fragmentation of surface-bound Ru(CO)5 into surface-bound Ru(CO)4 and CO on the (0001) face of ruthenium initially covered by 7.5 CO/nm², 1.59 nm² surface supercell by rev-vdW-DF2 (remark: this method missed its lab check on clean surfaces' barriers; the saddle has no imaginary mode on a rigid slab) => energy of the activated complex relative to the reactant in the gas phase -3.28 eV, transition-state destabilisation relative to the clean surface, both energies referenced to the gas (positive = less stable) 1.23 eV
bond-breaking step HCHO* → HCO* + hydrogen adatom on molybdenum (110) with a preadsorbed N(CH3)2 density of 4.5 nm⁻², 1.12 nm² surface supercell by r²SCAN+rVV10//rev-vdW-DF2 (remark: the same calculation in rev-vdW-DF2 missed its lab check on clean surfaces' barriers; the layer rearranges into a higher form than its reference, and a lower one may exist; any barrier to entering the layer is left out) => energy of the activated complex relative to the reactant in the gas phase -1.60 eV
the reaction N2H4* → 2 NH2* on Ir(211) precovered with 1.6 (MeCp) per nm², 1.82 nm² cell by rev-vdW-DF2 (remark: this method missed its lab check on clean surfaces' barriers; any barrier to entering the layer is left out) => energy of the activated complex relative to the reactant in the gas phase -1.46 eV